Computed values

According to HSE06 ΔSCF on r²SCAN geometries, a Zn atom (neighbours O at 1.91, 1.96 and 2.07 Å; H at 1.59 Å; nearest metal Zn at 2.85 Å; 1.59 Å from the defect) at an O vacancy holding one H (charge -1; as H on metal; the missing O was bonded to 1 Ga and 2 Zn; nearest metals Zn at 1.6 Å, Ga at 1.7 Å, Zn at 2.1 Å, Zn at 2.8 Å and Zn at 3.7 Å) in InGaZnO₄ (amorphous, low density, 5.24 g/cm³) (remark: not checked against measurements; a learned potential made the glass; it may ionize in a larger cell; metals trap two of the electrons, and in HSE06 such forms are almost never as stable as charge +1; without the cell's charged background, about 0.2 eV higher per unit of positive charge) has a Zn 2p core-level shift (CLS) from the mean Zn binding energy in the pristine film of -0.25 eV.